r2SCAN ΔSCF on r2SCAN+rVV10 geometries gives a C atom (in C7H10HfN; bonded to H, 2 C and Hf; one of 5 alike) of the adsorbed product of the step O-Hf(C5H5)(NMe2)2* → O-Hf(C5H5)(NMeCH2)* + HNMe2 (earlier: HfCp(NMe2)3 binds at O-H and loses NMe2 as HNMe2) on (101) face of alpha-cristobalite SiO2 carrying 4.9 hydroxyls per square nanometre as single silanols (adsorbed at a surface density of 0.61 × 10¹⁴ per cm²) (remark: not checked against measurements; the product may have lower forms) a C 1s CLS (zero at C attached to H, 2 C and Hf in gas-phase Hf(C5H5)(NMe2)3) of -0.04 eV, an initial-state part of the C 1s shift (relative to C bonded to H, 2 C and Hf in gaseous HfCp(NMe2)3) of 0.45 eV and a final-state (screening) part of the C 1s shift (relative to C bonded to H, 2 C and Hf in gaseous HfCp(NMe2)3) of -0.49 eV.